Simulation summary

Task: estimate the DFT (r2SCAN) result for monoclinic calcium nickel germanide (Ca2NiGe2) in C2/m.
Answer: formation energy -0.6 eV/atom

Task: estimate the r²SCAN+rVV10 result for YIrSi in Pnma.
Answer: formation energy -1.1 eV/atom

Q: What does r²SCAN+rVV10 give for rhombohedral K2Sr(SeO4)2 in R-3m?
A: The formation energy is -1.8 eV/atom.

Q: What does DFT (r2SCAN) give for orthorhombic hafnium manganese boride (HfMnB3) in Cmcm?
A: The formation energy is -0.7 eV/atom.

Q: What does hybrid DFT (HSE06) give for monoclinic calcium zirconium oxide (Ca2Zr3O8) in C2/m?
A: The formation energy is -3.4 eV/atom.

Q: What does DFT (r2SCAN) give for tetragonal palladium copper silicide (Pd4Cu3Si) in I4/mmm?
A: The formation energy is -0.3 eV/atom.

Q: What does DFT (r2SCAN) give for orthorhombic barium zinc germanide (Ba2Zn3Ge5) in Ibam?
A: The formation energy is -0.4 eV/atom.

Q: What does r²SCAN+rVV10 give for tetragonal strontium tin oxide (Sr2SnO4) in P42/ncm?
A: The formation energy is -2.7 eV/atom.

Task: estimate the DFT (r2SCAN) result for triclinic lanthanum hafnium zirconium nitride (LaHf27Zr26N54) in P-1.
Answer: formation energy -1.9 eV/atom

Q: What does r²SCAN+rVV10 give for Ga2SnTe4 in I-4?
A: The formation energy is -0.3 eV/atom.

Task: estimate the DFT (r2SCAN) result for monoclinic calcium magnesium oxide (Ca5MgO6) in C2/m.
Answer: formation energy -3.1 eV/atom

Q: What does DFT (r2SCAN) give for LaPd2 in Pnma (no spin)?
A: The formation energy is -0.8 eV/atom.

Task: estimate the r²SCAN+rVV10 result for triclinic Cs8Cu16V7MoSe32 in P1.
Answer: formation energy -0.8 eV/atom

Q: What does r²SCAN+U give for tetragonal calcium manganese fluoride (Ca2MnF6) in P42/mnm?
A: The formation energy is -3.8 eV/atom.

Task: estimate the DFT (r2SCAN) result for orthorhombic zirconium cobalt germanide (ZrCoGe) in Pnma.
Answer: formation energy -0.7 eV/atom

Task: estimate the DFT (r2SCAN) result for LiBaLuS3 in C2/m.
Answer: formation energy -2.2 eV/atom

Task: estimate the DFT (r2SCAN) result for trigonal scandium molybdenum oxide (Sc2MoO6) in P321.
Answer: formation energy -3.1 eV/atom

Task: estimate the DFT (r2SCAN) result for rhombohedral bismuth aluminum oxide (Bi25AlO39) in R3 (no spin).
Answer: formation energy -1.4 eV/atom

Task: estimate the r²SCAN+rVV10 result for cubic Ag-Cd compound Ag5Cd8 in I-43m.
Answer: formation energy -0.1 eV/atom
In experiments on it, the formation enthalpy is -0.0607 eV/atom (298 K).

Task: estimate the DFT (r2SCAN) result for Pd7Al3 in C2/m.
Answer: formation energy -0.8 eV/atom

Task: estimate the rev-vdW-DF2 result for rhombohedral neodymium rhodium chloride (NdRhCl) in R-3m.
Answer: formation energy -1.4 eV/atom

Q: What does DFT (r2SCAN) give for monoclinic lithium neodymium oxide (LiNdO2) in P21/c?
A: The formation energy is -3.0 eV/atom.

Task: estimate the r²SCAN+rVV10 result for orthorhombic Sc4SbS2 in Cmcm.
Answer: formation energy -1.6 eV/atom

Q: What does r²SCAN+rVV10 give for tetragonal lanthanum aluminum telluride (La5AlTe4) in I4/m?
A: The formation energy is -1.6 eV/atom.

Q: What does DFT (r2SCAN) give for Zr3GaN in Cmcm?
A: The formation energy is -1.2 eV/atom.

Q: What does DFT (r2SCAN) give for monoclinic Nb-Ni compound Nb2Ni7 in C2/m?
A: The formation energy is -0.2 eV/atom.

Q: What does hybrid DFT (HSE06) give for zinc-blende GaN in F-43m?
A: The formation energy is -0.6 eV/atom.
In experiments on GaN (P63mc), the formation enthalpy is -37.7 kcal/mol (N2 equilibrium pressure).

Q: What does DFT (r2SCAN) give for tetragonal ZnCN2 in I-42d?
A: The formation energy is -0.1 eV/atom.

Q: What does DFT (r2SCAN) give for zinc-blende CuBr?
A: The formation energy is -0.3 eV/atom.
Experimentally, it has a formation enthalpy of -105 kJ/mol, or -0.544 eV/atom (cubic).

Task: estimate the DFT (r2SCAN) result for trigonal strontium chromium rhenium oxide (SrCrReO6) in P312.
Answer: formation energy -2.3 eV/atom

Q: What does DFT (r2SCAN) give for CsZn4(BO3)3 in P2/c?
A: The formation energy is -2.1 eV/atom.

Task: estimate the DFT (r2SCAN) result for monoclinic palladium rhodium telluride (PdRh2Te6) in C2/m.
Answer: formation energy -0.4 eV/atom